Simulation summary

[r2SCAN] L12 Ir3Ta: bulk modulus = 351 GPa
[PBEsol] Mo2Co3Si [P63/mmc], (11-20) surface, no spin: surface energy = 3.0 J/m²
[the study of doping limits (r2SCAN, against HSE06's band edges)] AsBiCa2O6 [Cmc21, orthorhombic]: n-type doping limit below the conduction-band bottom = 1.13 eV, p-type doping limit above the valence-band top = 0.74 eV
[the study of doping limits (r2SCAN, against HSE06's band edges)] CdIn4P4S [R3m]: n-type doping limit below the conduction-band bottom = -0.205 eV, p-type doping limit above the valence-band top = 0.38 eV